cesium rubidium plutonium bromide CsRbPuBr6 (P-31c) by r2SCAN+rVV10 → formation energy -1.8 eV/atom